Simulation summary

gaseous ZrPhCl3, name: trichloro(phenyl)zirconium
functional: ωB97X-D3(BJ)
Hirshfeld charge on Zr: 0.64 e
Hirshfeld charge on the phenyl ligand: -0.09 e
Hirshfeld net atomic charge on each chlorine: -0.18 e

gaseous ZrCl3(OCH2CF3), name: trichloro(2,2,2-trifluoroethoxo)zirconium
functional: ωB97X-D3(BJ)
Hirshfeld charge on Zr: 0.70 e
Hirshfeld net atomic charge on each chlorine: -0.18 e
Hirshfeld charge on the 2,2,2-trifluoroethoxo ligand: -0.15 e

gaseous ZrF4(NH3)⁻, doublet, anion of: amminetetrafluorozirconium
functional: ωB97X-D3(BJ)
remark: the ion is at best metastable
Hirshfeld charge on Zr: 0.37 e
least positive Hirshfeld charge at a single F center: -0.38 e
most positive Hirshfeld charge on a single F atom: -0.36 e
sum of Hirshfeld atomic charges over the NH3 ligand: 0.12 e
Hirshfeld spin on Zr: 0.81
lowest Hirshfeld spin population among the fluorine atoms: 0.01

gaseous ZrF2(NMe2), name: (dimethylamido)difluorozirconium
functional: ωB97X-D3(BJ)
Hirshfeld charge on Zr: 0.71 e
Hirshfeld net atomic charge on each fluorine: -0.30 e
dimethylamido ligand charge (Hirshfeld): -0.10 e
Hirshfeld spin on Zr: 0.96
Hirshfeld spin on each F: 0.01
Hirshfeld spin on the dimethylamide ligand: 0.02

gaseous ZrBr2⁻, doublet, anion of: zirconium dibromide
functional: ωB97X-D3(BJ)
remark: a ground state's spin is unsure
Hirshfeld charge on Zr: -0.26 e
Hirshfeld net atomic charge on each bromine: -0.37 e
Hirshfeld spin on Zr: 0.99
Hirshfeld spin on each Br: 0.01

gaseous ZrF4(OH2), name: aquatetrafluorozirconium
functional: ωB97X-D3(BJ)
Hirshfeld charge on Zr: 0.91 e
least positive Hirshfeld charge at a single F center: -0.29 e
most positive Hirshfeld charge on a single F atom: -0.28 e
Hirshfeld charge on the aqua ligand: 0.23 e

gaseous ZrCpCl, name: chloro(cyclopentadienyl)zirconium
functional: ωB97X-D3(BJ)
Hirshfeld charge on Zr: 0.42 e
cyclopentadienyl Hirshfeld charge q(Cp): -0.12 e
Hirshfeld charge on Cl: -0.29 e
Hirshfeld spin on Zr: 1.71
total Hirshfeld spin population of the C5H5 fragment: 0.26
Hirshfeld spin on Cl: 0.03

gaseous Zr(CH2Ph)Cl3⁻, doublet, rearranged, anion of: (benzyl)trichlorozirconium
functional: ωB97X-D3(BJ)
Hirshfeld charge on Zr: 0.44 e
least positive Hirshfeld charge at a single Cl center: -0.34 e
most positive Hirshfeld charge on a single Cl atom: -0.30 e
Hirshfeld spin on Zr: 0.53
lowest Hirshfeld spin population among the chlorine atoms: 0.03
highest Hirshfeld spin population among the chlorine atoms: 0.04

gaseous ZrCp, name: (cyclopentadienyl)zirconium
functional: ωB97X-D3(BJ)
remark: a ground state's spin is unsure
Hirshfeld charge on Zr: 0.22 e
cyclopentadienyl Hirshfeld charge q(Cp): -0.22 e
Hirshfeld spin on Zr: 2.57
total Hirshfeld spin population of the C5H5 fragment: 0.43

gaseous Zr(NEt2)2⁻, doublet, anion of: bis(diethylamido)zirconium
functional: ωB97X-D3(BJ)
Hirshfeld charge on Zr: -0.17 e
Hirshfeld charge on each diethylamido ligand: -0.42 e
Hirshfeld spin on Zr: 0.96
Hirshfeld spin population on each diethylamido ligand: 0.02

gaseous ZrF4(py)⁻, doublet, anion of: tetrafluoro(pyridine)zirconium
functional: ωB97X-D3(BJ)
Hirshfeld charge on Zr: 0.79 e
Hirshfeld net atomic charge on each fluorine: -0.33 e
Hirshfeld charge on the pyridine ligand: -0.48 e
Hirshfeld spin on Zr: 0.05
Hirshfeld spin on each F: 0.00
Hirshfeld spin population on the pyridine ligand: 0.94

gaseous ZrCp(NMe2)2, name: (cyclopentadienyl)bis(dimethylamido)zirconium
functional: ωB97X-D3(BJ)
Hirshfeld charge on Zr: 0.43 e
cyclopentadienyl Hirshfeld charge q(Cp): -0.08 e
least positive Hirshfeld partial charge on a dimethylamido (NMe2) ligand: -0.19 e
most positive Hirshfeld (stockholder) charge on a coordinated N(CH₃)₂ group: -0.16 e
Hirshfeld spin on Zr: 0.84
total Hirshfeld spin population of the C5H5 fragment: 0.11

gaseous Zr(NH2)2(NMe2)⁻, singlet, anion of: diamido(dimethylamido)zirconium
functional: ωB97X-D3(BJ)
Hirshfeld charge on Zr: 0.03 e
net charge of each amido ligand from Hirshfeld population analysis: -0.33 e
dimethylamido ligand charge (Hirshfeld): -0.37 e

gaseous Zr(SMe)4⁻, doublet, anion of: tetrakis(methanethiolato)zirconium
functional: ωB97X-D3(BJ)
Hirshfeld charge on Zr: 0.29 e
least positive Hirshfeld charge on one methanethiolato ligand: -0.36 e
most positive Hirshfeld charge on one methanethiolato ligand: -0.28 e
Hirshfeld spin on Zr: 0.72
lowest Hirshfeld spin population on one methanethiolato ligand: 0.04
highest Hirshfeld spin population on one methanethiolato ligand: 0.10

gaseous ZrMe(OMe), name: methoxo(methyl)zirconium
functional: ωB97X-D3(BJ)
remark: a ground state's spin is unsure
Hirshfeld charge on Zr: 0.47 e
Hirshfeld charge on the CH₃ ligand: -0.26 e
q_Hirshfeld(OMe): -0.21 e
Hirshfeld spin on Zr: 1.92
Hirshfeld-partitioned spin population of the methyl fragment: 0.05
Hirshfeld spin population of the methoxide ligand: 0.03

gaseous Zr(OMe)2⁺, doublet, cation of: dimethoxozirconium
functional: ωB97X-D3(BJ)
Hirshfeld charge on Zr: 1.09 e
stockholder (Hirshfeld) charge per MeO ligand: -0.04 e
Hirshfeld spin on Zr: 0.98
spin population on each methoxido ligand from Hirshfeld analysis: 0.01